First-principles data

Compound & Space group & Theory & Result & observed \\
\hline
Hf$_{3}$Ga & Pm$\bar{3}$m, #221 & r2SCAN meta-GGA & theoretical density 12.71 g/cc; atomization energy per atom 5.74 eV/atom; DOS at the Fermi level 0.726 per eV per atom & - \\
YNi2Si2 & I4/mmm & r2SCAN meta-GGA & theoretical density 5.94 g/cc; energy above the lowest-energy combination of other phases -59 meV per atom; atomization energy per atom 5.42 eV/atom; DOS at the Fermi level 0.52 per eV per atom & - \\
Ti$_{2}$ReCo$_{2}$Be & P4/mmm, #123 & r2SCAN meta-GGA & theoretical density 9.00 g/cc; atomization energy per atom 5.32 eV/atom; DOS at the Fermi level 0.645 per eV per atom & - \\
SrCdPF & P4/nmm, #129 & r²SCAN+rVV10 & theoretical density 5.22 g/cc; energy above the lowest-energy combination of other phases 31 meV per atom; atomization energy per atom 3.97 eV/atom & - \\
Mg$_{2}$TiIr$_{2}$ & I4/mmm, #139 & r2SCAN meta-GGA & theoretical density 10.03 g/cc; energy above the lowest-energy combination of other phases -16 meV per atom; atomization energy per atom 5.18 eV/atom; DOS at the Fermi level 0.07 per eV per atom & - \\
ZnGaHfN3 & Cc & GGA-PBEsol & theoretical density 7.80 g/cc; energy above the lowest-energy combination of other phases 91 meV per atom & - \\
KLaO$_{2}$ & P6$_{3}$/mmc, #194 & r2SCAN meta-GGA & theoretical density 4.67 g/cc; energy above the lowest-energy combination of other phases 9 meV per atom; atomization energy per atom 5.47 eV/atom & KLaO2 (α-NaFeO2 type, R-3m): density = 4.68 g/cm³ (powder, directly measured, not X-ray density) \\
KPaN2 & R-3m & r2SCAN meta-GGA & theoretical density 6.92 g/cc; energy above the lowest-energy combination of other phases -100 meV per atom; atomization energy per atom 5.59 eV/atom & - \\
Ca$_{4}$BiSb$_{3}$ & P3m1, #156 & r2SCAN meta-GGA & theoretical density 4.65 g/cc; energy above the lowest-energy combination of other phases 1 meV per atom; atomization energy per atom 3.34 eV/atom; DOS at the Fermi level 0.01 per eV per atom & - \\
NaB7C2 & P4/mmm & r²SCAN+rVV10 & theoretical density 2.09 g/cc; energy above the lowest-energy combination of other phases 144 meV per atom; atomization energy per atom 6.10 eV/atom & - \\
Ti3Ta5C4 & Pmc21 & r2SCAN meta-GGA & theoretical density 11.22 g/cc; energy above the lowest-energy combination of other phases 21 meV per atom; atomization energy per atom 7.73 eV/atom; DOS at the Fermi level 0.45 per eV per atom & - \\
Zn2Cr7Se3S6 & P-31m & r2SCAN meta-GGA & theoretical density 5.00 g/cc; energy above the lowest-energy combination of other phases 117 meV per atom; atomization energy per atom 3.67 eV/atom; DOS at the Fermi level 0.35 per eV per atom & - \\